{"formula": "6 µm thick 3C-BN layer doped at 2 × 10¹⁵ cm⁻³", "xc": "PBEsol", "energy relative to the constituent binaries [meV/atom]": 0.0}
{"formula": "0.7 µm, 5×10¹⁵ cm⁻³ doped AlAs layer", "xc": "PBEsol", "energy relative to the constituent binaries [meV/atom]": 0.0}
{"formula": "0.5 µm of Ga4As3P, doped to 1e15 cm⁻³", "xc": "PBEsol", "energy relative to the constituent binaries [meV/atom]": 6.2}
{"formula": "40 µm thick 2H-GaN layer with a doping concentration of 2 × 10¹⁵ cm⁻³", "xc": "PBEsol", "energy relative to the constituent binaries [meV/atom]": 0.0}
{"formula": "In2AsP subjected to a strain of −1%", "xc": "PBEsol", "energy relative to the constituent binaries [meV/atom]": 5.9}
{"formula": "3.3 µm of 4H-Al3GaN4, doped to 7e15 cm⁻³", "xc": "PBEsol", "energy relative to the constituent binaries [meV/atom]": 12.8}
{"formula": "1.4-µm-thick Al4AsSb3 doped at 2.2×10¹⁶ cm⁻³", "xc": "PBEsol", "energy relative to the constituent binaries [meV/atom]": 23.0}
{"formula": "10 µm thick 3C-AlN layer doped at 2 × 10¹⁵ cm⁻³", "xc": "PBEsol", "energy relative to the constituent binaries [meV/atom]": 22.7}
{"formula": "InAs subjected to a strain of −1.2%", "xc": "PBEsol", "energy relative to the constituent binaries [meV/atom]": 0.0}
{"formula": "1.4-µm-thick GaIn3P4 doped at 2.2×10¹⁶ cm⁻³", "xc": "PBEsol", "energy relative to the constituent binaries [meV/atom]": 16.0}
{"formula": "1-µm-thick Al3InP4 doped at 3×10¹⁶ cm⁻³", "xc": "PBEsol", "energy relative to the constituent binaries [meV/atom]": 8.6}
{"formula": "1.15 µm, 1×10¹⁵ cm⁻³ doped AlGaAsP layer", "xc": "PBEsol", "energy relative to the constituent binaries [meV/atom]": 24.0}